Simulation summary

1. gas-phase oxidative addition of H2S to Rh(Me-amd)(CO)2 to give RhH(Me-amd)(SH)(CO)2, Me-amd: N,N'-dimethylacetamidinate: ωB97M-V//ωB97X-D3(BJ) Eckart tunneling factor at the highest transition state (100 °C) 1.3, Eckart tunneling factor at the highest transition state (200 °C) 1.2, Eckart tunneling factor at the highest transition state (300 °C) 1.1, Eckart tunneling factor at the highest transition state (400 °C) 1.1
2. gas-phase proton-transfer reaction RhF5I + HI → RhF4I2 + HF: ωB97M-V//ωB97X-D3(BJ) Eckart tunneling factor at the highest transition state (100 °C, quartet path) 1, Eckart tunneling factor at the highest transition state (200 °C, quartet path) 1, Eckart tunneling factor at the highest transition state (300 °C, quartet path) 1, Eckart tunneling factor at the highest transition state (400 °C, quartet path) 1